DFT results

Sc₃SiCl₃ (No. 214); DFT (r2SCAN); ΔEf: -1.69 eV atom⁻¹
ZrMn2Fe3 (R3m); DFT (r2SCAN); ΔEf: -0.05 eV atom⁻¹
Cs₇GaAs₂ (No. 71); DFT (r2SCAN); ΔEf: -0.35 eV atom⁻¹
KBe₄As₃ (No. 123); DFT (r2SCAN); ΔEf: -0.36 eV atom⁻¹
Ca₃Si₂C₂ (No. 63); hybrid DFT (HSE06); ΔEf: -0.31 eV atom⁻¹
InAl₄N₅ (No. 4); hybrid DFT (HSE06); ΔEf: -1.18 eV atom⁻¹
RhSbAs (No. 14); DFT (r2SCAN); ΔEf: -0.56 eV atom⁻¹
RhBi (P6/mmm); rev-vdW-DF2; ΔEf: 0.03 eV atom⁻¹